Calculated properties

[DFT (r2SCAN)] BaSrAl2Ga2O8 in P-3, +0.5% biaxial strain in the (0001) plane: low-frequency dielectric constant = 14.7
[DFT (PBEsol)] Na2LiTlI4 in Cmmm: low-frequency dielectric constant = 12.8
[DFT (PBEsol)] Sr2ZnO3 in Pnma, +2% biaxial strain in the (100) plane, other dimensions held: low-frequency dielectric constant = 16.1
[DFT (PBEsol)] CaYLiS3 in C2/m: low-frequency dielectric constant = 16.9
[PBEsol+D3(BJ)] Ag2AlGaS4 in I-4: low-frequency dielectric constant = 8.9
[DFT (PBEsol)] CaGeF6 in Fm-3m: low-frequency dielectric constant = 4.8
[DFT (PBEsol)] Ga3AlP2As2 in R3m, +1% biaxial strain in the (11-20) plane (remark: doubtful): low-frequency dielectric constant = 13.5
[DFT (PBEsol)] B2NP in P-4m2 (remark: doubtful): low-frequency dielectric constant = 10.5
[DFT (PBEsol)] Na3Ir3SeS5 in Cm (remark: doubtful): low-frequency dielectric constant = 14.0
[DFT (PBEsol)] MgZn2Se2Te in Cm: low-frequency dielectric constant = 9.7
[DFT (PBEsol)] Si2SO3 in C2: low-frequency dielectric constant = 5.0
[DFT (r2SCAN)] La2LuAlS6 in R3: low-frequency dielectric constant = 20.0